Calculated properties

Compound & Space group & Method & B$_{0}$ [GPa] \\
\hline
Al6AsP5 & P31m & r²SCAN+rVV10 & 89 \\